{"formula": "single Re atom on freestanding pristine monolayer HfSe2 in the 1T phase", "case": "adatom at its binding site", "xc": "r2SCAN+rVV10", "remark": "this method missed its lab check", "out-of-plane distance from the centre plane of the sheet [Å]": 2.02}